Computed values

Al2MgSe2S2 in R-3m | r2SCAN+rVV10 | net magnetization: 0.00 Bohr magnetons per atom
HgSrBaF6 in P3m1 | r2SCAN | net magnetization: 0.00 Bohr magnetons per atom
ZrPS in Immm | PBE | net magnetization: 0.00 Bohr magnetons per atom
CdCa4O5 in I4/m | r2SCAN | net magnetization: 0.00 Bohr magnetons per atom
antiperovskite BiSr3N | r2SCAN+rVV10 | net magnetization: 0.00 Bohr magnetons per atom
CdKPO4 in P6_3 | r2SCAN | net magnetization: 0.00 Bohr magnetons per atom
Pb3Br2F4 in I4/mmm | r2SCAN+rVV10 | net magnetization: 0.00 Bohr magnetons per atom
PtRb2As2 in Cmcm | r2SCAN | net magnetization: 0.00 Bohr magnetons per atom
IrRh3Ba2P4 in P-4m2 | r2SCAN | net magnetization: 0.00 Bohr magnetons per atom
NiSe2 in Pnnm | r2SCAN+rVV10 (remark: the magnetic order is undecided) | net magnetization: 0.14 Bohr magnetons per atom
Pt7Pd2Te8 in R3m | r2SCAN+rVV10 | net magnetization: 0.00 Bohr magnetons per atom
Ga2MgY2 in P4/mbm | r2SCAN | net magnetization: 0.00 Bohr magnetons per atom
Sn2Y4C in I4/mmm | r2SCAN | net magnetization: 0.00 Bohr magnetons per atom
PbVO3Cl in Pca21 | r2SCAN+rVV10 | net magnetization: 0.00 Bohr magnetons per atom
Na3ScBr6 in P-31c | r2SCAN+rVV10 | net magnetization: 0.00 Bohr magnetons per atom
ZrNF (zirconium nitride fluoride) in R-3m | vdW-DF3-opt2 | net magnetization: 0.00 Bohr magnetons per atom